First-principles data

1. initially bare Si(100), with buckled dimers (p(2×2)), after adding 13.5 F per nm², one impact of a neutral 50 eV Ar atom, incident along the normal, aimed at a point 0.1 Å from the middle of the widest gap between the top atoms, on a line that passes 1.44 Å from F 0.5 Å below the top and 0.89 Å from Si 3.5 Å below the top, slab at 0 K, depths below the host's highest atom, negative above it: r²SCAN molecular dynamics (remark: one trajectory, not a mean) kinetic energy of the projectile at t = 515.3 fs 0.03 eV